Calculated properties

| formula | symmetry | case | method | remark | result | expt. |
|---|---|---|---|---|---|---|
| spinel CuRh2S4 | Fd-3m | - | DFT-r2SCAN | - | formation energy from the elements -0.58 eV atom⁻¹ | - |
| CrTiN2 | I4_1/amd | - | revTPSS | - | total magnetic moment per atom 0.53 μB per atom | - |
| Fe10Al | I4/mmm | - | DFT-r2SCAN | - | bulk elastic modulus 166 GPa | - |
| Tl7RuP8O16F16 | C2/m | - | r²SCAN+rVV10 | - | formation energy from the elements -2.20 eV atom⁻¹ | - |
| BeAl3SiAs5 | P2 | - | DFT-HSE06 | - | total magnetic moment per atom 0.00 μB per atom | - |
| IrSiAsP | P21/c | - | G0W0 with spin-orbit coupling | - | calculated band gap E_g 1.46 eV | - |
| MgS | P4 | (001) surface | DFT-r2SCAN | - | surface energy per unit area 0.50 J/m2 | - |
| Lu2HfS5 | C2/m | - | r²SCAN+D4 | - | mass density 6.08 g/cm³; decomposition energy (negative if stable) 29 meV/atom | - |
| Pd2S | P-3m1 | - | DFT-r2SCAN | - | modulus of rigidity (G) 40 GPa; E-modulus 109 GPa | - |
| Nb8W5Ir3 | Pmmm | element: Ir | DFT-r2SCAN | - | surface energy γ of the lowest-energy face in its most stable termination 2.34 J/m2; work function of the most stable termination of the lowest-energy surface 4.57 eV; Ir fraction of the lowest-energy surface in top view 53 % | - |
| Ba6Ag5(100) slab | Immm | - | DFT-r2SCAN | - | E_vac − E_F 2.35 eV | - |
| ordered Mg0.75Zn0.25O | P6_3mc | - | py-sc-fermi, on r²SCAN's energies with HSE06's band edges | - | Fermi level position above the valence band edge at 700 K 1.85 eV; log10 valence-band hole density (cm⁻³, T = 700 K) 7.5 | - |
| MnSnSb2(110) slab | I-42d | - | RPBE | on (110), C nearest to Sb, O to Mn and Sb | RPBE energy of CO2 fragments coadsorbed on neighboring sites 1.29 eV | - |
| ordered PtBr0.5Cl1.5 | Cmc2_1 | - | DFT-HSE06 | - | volume 31.2 Å³/atom | - |
| Na2Ca6Mn8H3Si15BO45 | P1 | - | r²SCAN+U | - | volume 11.4 Å³/atom | - |
| Th2Cu3Ag | P6/mmm | - | DFT-r2SCAN | - | modulus of rigidity (G) 32 GPa; E-modulus 86 GPa | - |
| Ta8Pt2C7 | P-3m1 | - | DFT-PBEsol | - | formation energy from the elements -0.64 eV atom⁻¹ | - |
| Sc2Ta4Al7 | R-3m | - | DFT-r2SCAN | - | bulk elastic modulus 133 GPa | - |
| NiIrGa2 | Fm-3m | (331) surface, no spin | r²SCAN+rVV10 | - | surface energy per unit area 1.34 J/m2 | - |
| Ta5Nb7 | Cmmm | - | DFT-r2SCAN | - | bulk elastic modulus 187 GPa | - |
| Mg2CoNiIr2 | Cmcm | - | DFT-r2SCAN | - | volume 14.6 Å³/atom | - |
| Y2O2Te | Amm2 | - | DFT-r2SCAN | - | total magnetic moment per atom 0.00 μB per atom | - |
| Na2Mo6Se3S3 | P31m | - | r²SCAN+rVV10 | - | bulk elastic modulus 50 GPa | - |
| SrNi4B | Imma | - | DFT-r2SCAN | - | volume 12.9 Å³/atom | - |
| CuVO4 | Pbcn | - | r²SCAN+U | - | formation energy from the elements -1.52 eV atom⁻¹ | - |
| BeSiAs2 | P-4m2 | - | DFT-r2SCAN | - | volume 18.9 Å³/atom | - |
| NASICON-type NaSn2(PO4)3(2-1-16) slab | R-3 | - | DFT-r2SCAN | perhaps lowered by a distortion | surface energy per unit area 1.18 J/m2 | - |
| θ-TaN | P-6m2 | - | DFT-r2SCAN | - | mass density 15.03 g/cm³; cohesive energy 7.71 eV atom⁻¹; DOS(E_F) 0.027 per eV per atom | TaN (hexagonal): density = 13.7 g/cm³ (298 K); TaN (hexagonal, P-62m): cohesive energy = 7.8 eV per atom (atomization enthalpy at 298 K, thermochemical cycle) |
| Sn3O2F2 | C2/c | - | r²SCAN+rVV10 | - | modulus of rigidity (G) 19 GPa; E-modulus 47 GPa | - |
| YHfRe4(0001) slab | P6_3mc | - | DFT-r2SCAN | - | surface energy per unit area 2.69 J/m2 | - |
| CsLa4Ni9ZnGe10 | Cc | - | DFT-r2SCAN | - | elongation ratio of the Wulff shape 1.01; equilibrium morphology flatness 3.3; area fraction of the dominant facet family in the Wulff shape 62 %; weighted surface energy of the Wulff shape 0.61 J/m2; nanoparticle formation energy (size 5 nm) -0.457 eV atom⁻¹; Wulff shape sphericity Ψ 0.72 | - |
| La3As2Se | Immm | - | DFT-r2SCAN | - | mass density 6.09 g/cm³; decomposition energy (negative if stable) -5 meV/atom; cohesive energy 5.38 eV atom⁻¹; DOS(E_F) 0.31 per eV per atom | - |